MACE-MPA-0 (machine-learned potential) run on Hf2TiFe4Ge4 in Immm finished: isotropic shear modulus μ (Hill approximation) = 65.53 GPa, Hill Young's modulus E_H = 172.4 GPa, isotropic Poisson ratio (VRH) = 0.315, polycrystalline longitudinal elastic wave velocity v_l = 5.079 km s⁻¹, transverse acoustic velocity v_T in polycrystalline form = 2.638 km s⁻¹, Debye characteristic temperature from elastic data = 358.6 K